fifth transition state in the aqueous cleavage of the Si-O bond of SiF3-OAl(OH)3⁻ (a cluster model of a silicate of Al) by water, 3 further explicit waters, in pure water, associative path; at this point: H transfer
functional: ωB97M-V/SMD//B3LYP-D4
Si-O Wiberg bond order (bond to the leaving group): 0.41
IAO charge on the central Si atom: 1.95 e
IAO partial charge of the leaving oxygen atom: -0.85 e

first intermediate in the aqueous cleavage of the Si-O bond of SiF3-OZr(OH)3 (a cluster model of a silicate of Zr) by H3PO4, 3 further explicit waters, etchant at 1 mol/L, associative path; at this point: adduct
functional: ωB97M-V/SMD//B3LYP-D4
Si-O Wiberg bond order (bond to the leaving group): 0.72
IAO charge on the central Si atom: 2.00 e
IAO partial charge of the leaving oxygen atom: -0.89 e

second transition state in the aqueous cleavage of the Si-O bond of Si(CF3)(OH)2-OSiH3 (a cluster model of a low-k film or a silane's monolayer) by water (helped by H3PO4), 3 further explicit waters, etchant at 1 mol/L, associative path; at this point: 2 H transfers
functional: ωB97M-V/SMD//B3LYP-D4
Si-O Wiberg bond order (bond to the leaving group): 0.67
IAO charge on the central Si atom: 1.75 e
IAO partial charge of the leaving oxygen atom: -1.02 e

third transition state (TS3) in the aqueous cleavage of the Si-O bond of SiF<sub>3</sub>-OSi(OH)<sub>3</sub>, a cluster model of SiO<sub>2</sub>, by F⁻, 4 further explicit waters, etchant at 1 mol/L, associative path; at this point: 2 H transfers
functional: ωB97M-V/SMD//B3LYP-D4
Si-O Wiberg bond order (bond to the leaving group): 0.54
IAO charge on the central Si atom: 1.96 e
IAO partial charge of the leaving oxygen atom: -1.04 e

intermediate II of the aqueous-phase hydrolysis of Si–O in SiF<sub>3</sub>–OSiH<sub>3</sub> (SiO<sub>2</sub> cluster), 2 further explicit waters, in pure water, associative path; at this point: adduct
functional: ωB97M-V/SMD//B3LYP-D4
Si-O Wiberg bond order (bond to the leaving group): 0.69
IAO charge on the central Si atom: 2.01 e
IAO partial charge of the leaving oxygen atom: -1.03 e

INT1 for F⁻-mediated Si–O bond cleavage in SiF<sub>3</sub>–OSiH<sub>3</sub> (SiO<sub>2</sub> cluster model) in water, 1 further explicit water, etchant at 1 mol/L, associative path; at this point: adduct
functional: ωB97M-V/SMD//B3LYP-D4
Si-O Wiberg bond order (bond to the leaving group): 0.68
IAO charge on the central Si atom: 2.01 e
IAO partial charge of the leaving oxygen atom: -1.03 e

IM3 in the aqueous-phase attack of HF on the Si-O bond of SiF<sub>3</sub>-OSiH<sub>3</sub> (SiO<sub>2</sub> cluster model), 4 further explicit waters, etchant at 1 mol/L, associative path; at this point: adduct
functional: ωB97M-V/SMD//B3LYP-D4
Si-O Wiberg bond order (bond to the leaving group): 0.39
IAO charge on the central Si atom: 2.00 e
IAO partial charge of the leaving oxygen atom: -0.84 e

first transition state in the aqueous cleavage of the Si-O bond of Si(OH)3-OH by OH⁻, 2 further explicit waters, etchant at 1 mol/L, associative path; at this point: Si-O forms
functional: ωB97M-V/SMD//B3LYP-D4
Si-O Wiberg bond order (bond to the leaving group): 0.73
IAO charge on the central Si atom: 1.89 e
IAO partial charge of the leaving oxygen atom: -0.94 e
Si-O Wiberg bond order (forming bond): 0.22

first transition state of H<sub>3</sub>PO<sub>4</sub>-mediated Si-O bond cleavage in water for Si(CH<sub>3</sub>)(OH)<sub>2</sub>-OSiH<sub>3</sub>, a cluster representing low-k organosilicate glass (OSG), 2 further explicit waters, etchant at 1 mol/L, associative path; at this point: Si-O forms
functional: ωB97M-V/SMD//B3LYP-D4
Si-O Wiberg bond order (bond to the leaving group): 0.73
IAO charge on the central Si atom: 1.81 e
IAO partial charge of the leaving oxygen atom: -1.01 e
Si-O Wiberg bond order (forming bond): 0.18

first intermediate in the aqueous cleavage of the Si-O bond of SiF3-OAl(OH)2(H2O) (a cluster model of a silicate of Al) by water, 3 further explicit waters, in pure water, associative path; at this point: adduct
functional: ωB97M-V/SMD//B3LYP-D4
Si-O Wiberg bond order (bond to the leaving group): 0.78
IAO charge on the central Si atom: 1.98 e
IAO partial charge of the leaving oxygen atom: -1.08 e

first intermediate in the aqueous cleavage of the Si-O bond of Si(OH)F2-OH by HF2⁻ with NH4⁺, 3 further explicit waters, etchant at 1 mol/L, its parts already together, associative path; at this point: adduct
functional: ωB97M-V/SMD//B3LYP-D4
Si-O Wiberg bond order (bond to the leaving group): 0.68
IAO charge on the central Si atom: 2.01 e
IAO partial charge of the leaving oxygen atom: -0.89 e

third transition state in the aqueous cleavage of the Si-O bond of Si(OH)3-OH by H3PO4, 4 further explicit waters, etchant at 1 mol/L, associative path; at this point: Si-O breaks
functional: ωB97M-V/SMD//B3LYP-D4
Si-O Wiberg bond order (bond to the leaving group): 0.22
IAO charge on the central Si atom: 1.90 e
IAO partial charge of the leaving oxygen atom: -0.73 e